DFT results

An In atom (bonded to 7 O; to 6 O without the defect; 2.92 Å from the defect) at interstitial H (charge -1; as a hydroxyl; nearest metals Zn at 2.3 Å, In at 2.5 Å, In at 2.6 Å, In at 2.7 Å and In at 2.9 Å) in a-InGaZnO₄ model prepared by cooling at 270 K/ps was studied in LAK on r2SCAN geometries (remark: such values missed their lab check, which had only other elements; a learned potential made the glass; metals trap two of the electrons, and in HSE06 such forms are almost never as stable as charge +1), where its ¹¹⁵In NQCC (C_Q) equals -207 MHz.
Within DD-PBE0, the N-for-O substitution in amorphous In-Ga oxide with 1 In to every 2 Ga (at an O site originally bonded to Ga at 1.90 Å, Ga at 1.90 Å, Ga at 1.97 Å, In at 2.54 Å, Fermi level at the conduction band minimum, against ½N2 and ½O2) (remark: a learned potential made the glass; not checked against measurements, and a related check on crystals missed; one site in one model) is found to have an E_f (q = +1) of 6.32 eV and an E_f (q = -1) of 2.49 eV.